Computed values

crystal	symmetry	case	experiment	functional	remark	surface energy [J/m2]
RhTi	P6̄m2, hexagonal	(112̄0) slab, film 5.7 angstroms in thickness	-	PET-MAD-S 1.6 (machine-learned potential)	-	2.2
TiO2	Pnma	(001) surface, 13.6 Å film	TiO2 (rutile, P42/mnm): mean surface energy = 2.2 J/m² (surface enthalpy)	Buckingham (force field)	-	0.7
NbTaC₂	C2/m, monoclinic	(1 0 0) slab, film 17.8 angstroms in thickness	-	r2SCAN	doubtful: it includes the strain energy of another functional's geometry	1.5
AlGa₃InP₅	R3m, rhombohedral	(112̄0) slab, film 3.9 angstroms in thickness	-	r2SCAN	-	0.7
In₂SbAs	P4̄m2, tetragonal	(1 0 0) slab, film 15.9 angstroms in thickness	-	PBE	-	0.4
InSc₅N₆	C2/m, monoclinic	(1 0 0) slab, film 4.8 angstroms in thickness	-	SevenNet-l3i5 (machine-learned potential)	-	2.6
MgIr2Si	Fm-3m	(110) surface, 4.2 Å film	-	SevenNet-l3i5 (machine-learned potential)	-	1.2
NiCu3	R-3m	(11-20) surface, 3.7 Å film	-	PBE	doubtful: it includes the strain energy of another functional's geometry	2.1
AuCuSn2	P-3m1	(10-10) surface, 11.0 Å film	-	PET-OMAD-S (machine-learned potential)	-	0.8
WTa₂Si₆	C222, orthorhombic	(0 0 1) slab, film 6.5 angstroms in thickness	-	SevenNet-0 (machine-learned potential)	-	1.7
NiSi (nickel monosilicide)	Pmmn, orthorhombic	(0 1 0) slab, film 9.8 angstroms in thickness	-	AM05	-	2.1
Ga2O3	R-3	(11-20) surface, 10.2 Å film	-	PBE+D3	doubtful: it includes the strain energy of another functional's geometry	1.2